Task: estimate the r2SCAN+rVV10 result for SrBi2Cu2O4Se2 [I4/mmm].
Answer: computed band gap 0.00 eV

Task: estimate the r2SCAN+rVV10 result for the lanthanum magnesium gold telluride LaMgAuTe3 [P21/m, #11].
Answer: computed band gap 0.20 eV

Q: What does r2SCAN+rVV10 give for AgAlTeSe [I212121, #24]?
A: The computed band gap is 1.59 eV.

Q: What does HSE06 give for the niobium telluride Nb2Te [C2/m, #12]?
A: The computed band gap is 0.00 eV.

Task: estimate the HSE06 result for intermetallic YAu4In [P4/mmm, #123].
Answer: computed band gap 0.00 eV

Q: What does HSE06 give for the lithium calcium neptunium bromide Li2CaNpBr8 [P-1, #2]?
A: The computed band gap is 2.86 eV.

Task: estimate the r²SCAN result for ScTaAl2 [Pmmm].
Answer: computed band gap 0.00 eV

Task: estimate the HSE06 result for Tl2CoGeO6 [R3, #146].
Answer: computed band gap 0.97 eV

Task: estimate the HSE06 result for K3MnSc3Se8 [R-3m].
Answer: computed band gap 0.48 eV

Q: What does HSE06 give for C12H16N2O2S [P-1, #2]?
A: The computed band gap is 4.75 eV.

Q: What does r2SCAN+U give for the barium calcium vanadium fluoride BaCaVF6 [P-31c, #163]?
A: The computed band gap is 2.30 eV.

Task: estimate the r2SCAN+U result for Co3Fe(PO4)4 [Pm, #6].
Answer: computed band gap 1.54 eV

Task: estimate the HSE06 result for K2TlCu2Cl6 [P-1].
Answer: computed band gap 0.00 eV

Task: estimate the r²SCAN result for the calcium thulium tantalum oxide Ca2TmTaO6 [P21/c, #14] (remark: 4f levels left out).
Answer: computed band gap 4.68 eV

Q: What does r²SCAN give for the copper zinc rhodium oxide CuZnRhO4 [Imma, #74]?
A: The computed band gap is 0.00 eV.

Task: estimate the HSE06 result for NaBiTeS [R3m, #160].
Answer: computed band gap 2.02 eV

Q: What does HSE06 give for the francium thallium scandium chloride Fr2TlScCl6 [Fm-3m, #225]?
A: The computed band gap is 4.56 eV.

Q: What does r²SCAN give for intermetallic SrTl3 [Pm-3m, #221]?
A: The computed band gap is 0.00 eV.

Q: What does HSE06 give for the potassium uranium oxide KU3O9 [Cmmm, #65]?
A: The computed band gap is 2.80 eV.

Task: estimate the HSE06 result for RaCeAs2 [R-3m].
Answer: computed band gap 0.98 eV

Q: What does HSE06 give for C12H16CaK2N12O16 [C2/m]?
A: The computed band gap is 6.19 eV.

Q: What does HSE06 give for KZrSe2F [P21/m, #11]?
A: The computed band gap is 1.94 eV.

Q: What does HSE06 give for SrBOF3 [P21/c, #14]?
A: The computed band gap is 8.90 eV.

Q: What does HSE06 give for the strontium tin oxide SrSnO3 [Cmcm, #63]?
A: The computed band gap is 4.13 eV.
Experiment gives SrSnO3 (perovskite, Pnma) an optical gap of 4.06 eV.